| Formula | Symmetry | Method | Remark | ΔEf [eV per atom] |
|---|---|---|---|---|
| Hf4Cu4Ge2Si2Bi3Sb | Fmm2, No. 42 | r2SCAN+SOC | doubtful: it includes the strain energy of another functional's geometry | -0.15 |
| CsSnFBr2 | P21/m | PBEsol | - | -1.76 |